Calculated properties

gas-phase reaction AlBr3(thf) → AlBr3 + THF, thf: tetrahydrofuran
functional: PBE0-D3(BJ)
Al-O bond length to the leaving ligand in the reactant: 1.889 Å
total Wiberg-Mayer bond order to the leaving ligand: 0.38
relaxed force constant of the dissociating bond: 155 N/m
Bader charge of the leaving ligand in the reactant: 0.00 e
vertical electronic dissociation energy (unrelaxed fragments): 191 kJ/mol

gas-phase reaction AlCl2(OCH2CF3) → AlCl2 + OCH2CF3
functional: PBE0-D3(BJ)
Al-O bond length to the leaving ligand in the reactant: 1.719 Å
total Wiberg-Mayer bond order to the leaving ligand: 0.64
relaxed force constant of the dissociating bond: 346 N/m
Bader charge of the leaving ligand in the reactant: -0.85 e
vertical electronic dissociation energy (unrelaxed fragments): 498 kJ/mol